trigonal Ga4AlBP6 (P3m1) / GFN1-xTB (tight binding) / atomic volume 20.6 A^3/atom
orthorhombic Rh3Co13 (Cmm2), +1% isotropic strain within the (010) plane / DFT-PBEsol / a 5.111 Å / cell parameter along the b axis 8.002 Å / unit-cell edge length c 8.760 Å / density 9.964 g cm⁻³ / average nearest-neighbor distance 2.462 Å / minimum first-shell distance around Rh 2.478 Å